Calculated properties

## intermetallic W2Mo3 (C2/m), neutral molybdenum vacancy (site 1 of 2), 25-atom cell, W-rich
DFT-r2SCAN results
remark: doubtful: it includes the strain energy of another functional's geometry
energy of formation: 3.18 eV